Computed values

* SrBeSbH (P3m1), Bi_Sb, 1 in every 9 substituted: HSE06 (remark: doubtful: it includes the strain energy of another functional's geometry) substitution energy 0.55 eV
* Mg2HfZn3, (101) film, about 12 Å thick ({310} on the underlying cubic axes), with Ca for the outermost Mg: HSE12+SOC workfunction 3.29 eV